DFT results

HISS run on Si dangling bond (backed by three O) near the interface of SiO2 on Si(001) under 1.5% biaxial tension, 3.6 Å into the a-SiO2 from interface 2 (remark: one site in one model; shallow levels aren't counted) finished: stable charge state q for EF = EV (Si) = 1 e, charge state of lowest formation energy at the Si conduction band minimum = 0.00 e
r²SCAN run on interstitial hydrogen near the interface between Si3N4 and Si(001), interface 2, 0.3 Å deep in Si, 1 bonded N neighbours when charged +1, 1 bonded Si when charged -1 (remark: one site in one model; shallow levels aren't counted) finished: stable charge state q for EF = EV (Si) = 1 e, charge state of lowest formation energy at the Si conduction band minimum = -1 e